DFT results

rev-vdW-DF2 run on α-cristobalite SiO2(101) surface with 4.9 single silanol groups per nm², band of the antisymmetric Ti-Cl stretch of Cl bonded to Ti (mixed with the bend of OH bonded to Hf and Ti; skeletal bend at Ti bonded to three Cl and two O; the lower in wavenumber of 2 such; one mode per cell) at the reacting site after the step Hf-O-H* + TiCl4 → Hf-O-TiCl3* + HCl (earlier: HfCl4 binds at O-H and loses Cl as HCl, then H2O replaces the grafted group's Cl with OH, releasing HCl (three times)), in-plane cell area of 1.6 nm² (remark: not checked against measurements; the product may have lower forms) finished: IR intensity per cell with the field normal to the surface = 7.8 km/mol
rev-vdW-DF2 run on hydroxyl-terminated α-Al2O3(0001) (15.3 μ-OH/nm²), band of the O-H stretch of hydrogen-bonded OH bonded to three Al (one mode per cell) at the reacting site after the step O-SiMe3* + Al2Me6 → O-Al2Me5* + SiMe4 (earlier: SiMe3(NMe2) binds at O-H and loses NMe2 as HNMe2), in-plane cell area of 1.4 nm² (remark: not checked against measurements; the product may have lower forms) finished: IR intensity per cell with the field normal to the surface = 3.2 km/mol
DFT-PBEsol run on Si(110) covered with hydrogen except at the reacting site, band of the scissor of SiH2 bonded to Cl and Ge (one mode per cell) at the reacting site after the step SiH2Cl2(g) → SiH2Cl* + Cl* (at two bonded surface atoms (bare Si and bare Ge)), in-plane cell area of 1.3 nm² (remark: not checked against measurements; the product may have lower forms; rough, from few k-points) finished: per-cell infrared absorption intensity summed over x and y in the surface plane = 170 km/mol
DFT-PBEsol run on amorphous InGaZnO4 with 6.9 OH per nm², band of the torsion of CH3 bonded to C (mixed with the skeletal bend at N bonded to two C and Si; one mode per cell) at the reacting site before the step O-H* + O-SiH2(NEt2)* → (O)2SiH2* + HNEt2 (earlier: SiH2(NEt2)2 binds at O-H and loses NEt2 as HNEt2), 1.2 nm² cell (remark: not checked against measurements; one small patch, and a learned potential made the glass) finished: IR intensity per cell with the field normal to the surface = 0.1 km/mol
r2SCAN+rVV10 run on (0001)-oriented β-Si3N4 with 6.0 NH2 and 6.0 NH surface species per nm², band of the bend of CH bonded to two C and Ru (mixed with the wag of CH2 bonded to two C; the 3rd highest in wavenumber of 7 such; 2 modes per cell) at the reacting site after the step Ru(chd)(CO)3 → Ru(chd)(CO)2* + CO (chd = 1,3-cyclohexadiene), in-plane cell area of 1.5 nm² (remark: not checked against measurements; the product may have lower forms) finished: IR intensity per cell with the field normal to the surface = 0.4 km/mol
r2SCAN+rVV10 run on bare Ru(0001), band of the rock of CH3 bonded to Al (the higher in wavenumber of 2 such; one mode per cell) at the reacting site after the step AlMe2(OiPr) → AlMe(OiPr)* + Me*, 1.0 nm² cell (remark: not checked against measurements; the product may have lower forms) finished: IR intensity per cell with the field normal to the surface = 24 km/mol